clean (110) surface of molybdenum, reaction Si(OH)(OtBu)3 → C12H27O4Si* + H* (by O-H scission; Si(OH)(OtBu)3 = tris(tert-butoxy)(hydroxy)silane), 1.12 nm² supercell
functional: RPBE//r2SCAN+rVV10
remark: not checked against measurements
energy of the adsorbed products relative to the separated reactants, with surface annealing: -0.57 eV

clean (0001) surface of ruthenium, reaction Hf(NO3)4 → HfN4O12* (with its ring open) at a full inhibitor layer of (dimethylamino)trimethylsilane (bound by SiMe3(NMe2) → SiC5H14N* + ½ H2; 1.9 per nm²), 1.57 nm² supercell
functional: r2SCAN+rVV10
remark: not checked against measurements; other bonds change too; the inhibitors move aside, over an unknown barrier
ΔE, separated reactants → adsorbed products: -5.29 eV